Calculated properties

According to SevenNet-l3i5 (machine-learned potential), Ni2SrP2 (space group I4/mmm) (remark: without LO-TO splitting) has an ω_max(Γ) of 328 cm-1.
According to MACE-MPA-0 (machine-learned potential), Ca2AlSbO6 (space group Fm-3m) has a polycrystalline P-wave velocity of 7.940 km s⁻¹, a transverse sound velocity v_t of the polycrystalline aggregate of 4.593 km s⁻¹ and an elastic-constant Debye temperature T_D of 669.6 K.
According to DFT (LDA), SnPdS4 (space group P2/m) (remark: doubtful: it relaxed to a cell whose proportions differ from the given one's by over 8%) has an enthalpy of formation of -0.53 eV per atom.
At the DFT-r2SCAN level, TaNb3Ni8Cu4 (space group Fmm2) shows an atomic volume of 12.4 Å³/atom.
At the HSE06+BSE level, RaSb2O6 (space group P-31m) shows an E_b^exc of the direct-exciton ground state of 0.646 eV, a first bright exciton energy E_X of 4.157 eV and a refractive index at λ = 589 nm from the Bethe–Salpeter equation of 1.869.
According to PET-OMAD-S (machine-learned potential), Ga6Au3Pd (space group P3m1) has an atomic volume of 18.1 Å³/atom.
According to PET-MAD-S 1.6 (machine-learned potential), Mn4ScLuC4 (space group F222) has an atomic volume of 10.8 Å³/atom.
At the PET-MAD-S 1.6+D3(BJ) (machine-learned potential) level, Al2Ca2S5 (space group P-3m1) shows an atomic volume of 22.2 Å³/atom.
At the PET-OMat-S (machine-learned potential) level, NiTiHf2Si4 (space group Pmm2) (remark: without LO-TO splitting) shows an ω_max(Γ) of 387 cm-1.
According to DFT-PBEsol, NiCuAl4 (space group P3m1) has a R at 589 nm of 74.52 %, an index of refraction n for 589 nm light of 2.337, an optical extinction coefficient at a wavelength of 589 nm of 5.055, an index of refraction n for 193 nm light of 0.583 and an optical extinction coefficient at a wavelength of 193 nm of 2.196.
At the DFT-r2SCAN level, Fe4Co4PtNi (space group Amm2) (-4.5% uniaxial strain along [001], other dimensions held) shows a density of states N(E) averaged over approximately E_F ± 0.2 eV of 0.725 states/eV per atom, a near-E_F spin polarization of -68.42 % and a max. atomic spin moment m_s of 2.898 μ_B.
According to DFT-r2SCAN, W2TaHfGe2 (space group P4mm) has a density of states N(E) averaged over approximately E_F ± 0.2 eV of 0.660 states/eV per atom.